DFT results

Q: What does HSE give for the (11$\bar{2}$0) surface plane of Au-Cu-Sn compound Au$_2$CuSn$_3$ [No. 182] (7.4 Å film)?
A: The calculated band-gap energy is 0.0 eV.

Q: What does vdW-DF-C09 give for the point defect Ni$_{\mathrm{Pt}}^{×}$ in Pt-Ni-Cu compound PtNiCu$_6$ [No. 12] (32-atom cell)?
A: The density of states N(E) averaged over approximately E$_F$ ± 0.4 eV is 0.581 states/eV per atom.

Task: estimate the r2SCAN+D3(BJ)-ATM+SOC result for BaAu2Ga2 [I4/mmm].
Answer: density of states N(E) averaged over approximately E$_F$ ± 0.2 eV 0.530 states/eV per atom

Task: estimate the HSE result for the point defect Mo$_{\mathrm{Ti}}$ (next to 6 Al and 6 Ti) in TiAl (titanium monoaluminide) [No. 51] (1 in 16).
Answer: density of states N(E) averaged over approximately E$_F$ ± 0.4 eV 0.680 states/eV per atom

Task: estimate the PBEsol0 result for LiCu$_3$TiTe$_4$ (lithium copper titanium telluride) [No. 215].
Answer: median optical transition energy 5.621 eV

Task: estimate the HSE result for the point defect P$_{\mathrm{S}}$ in Sc$_3$Te$_2$S$_2$ [No. 2] (1 in 10) (remark: doubtful: it includes the strain energy of another functional's geometry).
Answer: substitutional energy 0.9 eV

Task: estimate the r²SCAN result for a neutral Sn vacancy in La5Sn2O12 [C2/m] (38-atom cell).
Answer: density of states N(E) averaged over approximately E$_F$ ± 0.4 eV 0.854 states/eV per atom

Task: estimate the GGA-PBEsol result for the (001) surface plane of InGa$_2$AlO$_6$ (indium gallium aluminum oxide) [No. 15] (10.4 Å film).
Answer: valence band maximum below the vacuum level 6.7 eV

Task: estimate the optB88-vdW result for Hf2TaMoSi2 [Pmc21].
Answer: density of states N(E) averaged over approximately E$_F$ ± 0.4 eV 0.309 states/eV per atom

Q: What does MS0 give for the Nb-Re-Rh compound Nb$_7$ReRh$_8$ [No. 69] (close pair)?
A: The density of states N(E) averaged over approximately E$_F$ ± 0.4 eV is 0.728 states/eV per atom.

Task: estimate the r²SCAN result for Hf3Zr2C2N3 [C2/m].
Answer: lattice constant a 5.638 Å, b-axis lattice constant 3.252 Å and unit cell dimension c 13.39 Å

Q: What does vdW-DF2 give for a neutral F vacancy (site 1 of 4) in BaBr2F8 [I-4] (44-atom cell, from the pure elements) (remark: doubtful: it includes the strain energy of another functional's geometry)?
A: The ΔE$_f$ is 2.3 eV.

Task: estimate the MACE-MPA-0+D3(BJ) (machine-learned potential) result for an ultrathin sheet of Bi$_2$Te$_3$ (dibismuth tritelluride) [No. 62] (1 layer).
Answer: cleaving energy 0.5 J/m2

Q: What does GGA-PBEsol give for Pt substituting for Si in CsCl-type RuSi [Pm-3m] (1 in 16)?
A: The density of states N(E) averaged over approximately E$_F$ ± 0.4 eV is 0.262 states/eV per atom.

Q: What does SevenNet-0 (machine-learned potential) give for LiTaO2 [P63/mmc]?
A: The compression modulus is 163 GPa.

Task: estimate the GGA-PBEsol result for CrFe$_3$Sb$_4$ (chromium iron antimonide) [No. 164].
Answer: calculated band-gap energy 0.0 eV

Q: What does HSE give for the point defect Se$_{\mathrm{Te}}$ in HgZnSTe [No. 186] (1 in 8)?
A: The calculated largest gap near E$_F$ is 0.655 eV and the calculated energy gap between occupied and unoccupied states is 0.655 eV.

Q: What does HSEsol give for Zr3PdZn2 [P4/mmm]?
A: The density of states N(E) averaged over approximately E$_F$ ± 0.4 eV is 0.627 states/eV per atom.

Task: estimate the r²SCAN result for In$_5$As$_3$PSb [No. 1].
Answer: calculated band-gap energy 0.2 eV

Q: What does HSE give for the point defect H$_{\mathrm{i}}^{×}$ in Sr-Ga compound SrGa$_6$ [No. 123] (28-atom cell)?
A: The density of states N(E) averaged over approximately E$_F$ ± 0.4 eV is 0.258 states/eV per atom.

Task: estimate the BEEF-vdW result for Zr substituting for La in Rb2LaOsO6 [Fm-3m] (1 in 4).
Answer: substitutional energy 0.3 eV

Q: What does r²SCAN give for Cd substituting for Nb in fergusonite LaNbO4 [C2/c] (1 in 4)?
A: The net spin magnetic moment per cell is 3 μB and the largest local magnetic moment (spin contribution) is 0.392 μB.

Q: What does HSE give for the (110) surface plane of Pt-Ag-Zn compound PtAg$_3$Zn$_4$ [No. 123] (8.2 Å film)?
A: The workfunction is 4.5 eV.

Task: estimate the r²SCAN result for the Hf-Zn-Ga compound HfZn$_3$Ga$_3$ [No. 166].
Answer: density of states N(E) averaged over approximately E$_F$ ± 0.4 eV 0.268 states/eV per atom

Q: What does GGA-PBEsol give for antifluorite dimagnesium germanide (remark: doubtful: the gap is so narrow that the bands may be crossed or inverted)?
A: The calculated band-gap energy is 0.1 eV.
When Mg2Ge (Fm-3m) is measured, the band gap is 0.57 eV (CaF2 type, indirect, optical).

Q: What does r2SCAN+rVV10 give for tau-MnAl [P4/mmm]?
A: The density of states N(E) averaged over approximately E$_F$ ± 0.4 eV is 0.516 states/eV per atom, the spin polarisation of the electronic states near the Fermi level is -40.39 % and the largest local magnetic moment (spin contribution) is 2.771 μB.
Measurements on MnAl (τ, P4/mmm) find an ordered moment of 1.94 μB (for Mn).

Q: What does r²SCAN give for Hf5ZrGa2O2 [Amm2]?
A: The mean interatomic distance between hafnium and its 2 nearest neighbouring atoms is 2.292 Å.

Q: What does r²SCAN give for Sc$_6$Zr$_2$O (scandium zirconium oxide) [No. 12]?
A: The calculated band-gap energy is 0.0 eV.

Task: estimate the GGA-PBEsol result for the (11$\bar{2}$0) surface plane of Sc-Au-In compound Sc$_4$Au$_3$In [No. 166] (9.6 Å film).
Answer: workfunction 3.8 eV

Task: estimate the r²SCAN result for the (0001) surface plane of Zn-Al compound Zn$_4$Al$_3$ [No. 176] (4.6 Å film) (remark: doubtful).
Answer: density of states N(E) averaged over approximately E$_F$ ± 0.2 eV 0.418 states/eV per atom

Task: estimate the HSE result for the (100) surface of AgCuAl2Te4 [I-42m] (6.1 Å film).
Answer: surface energy per unit area 0.7 J/m2

Task: estimate the r2SCAN+SOC result for the (100) surface plane of Ta-Mo compound Ta$_2$Mo [No. 12] (12.0 Å film) (remark: doubtful).
Answer: density of states N(E) averaged over approximately E$_F$ ± 0.2 eV 1.097 states/eV per atom